Simulation summary

LuNbO4 (space group Cmc21) by DFT-PBEsol → average volume per atom 12.9 Å3/atom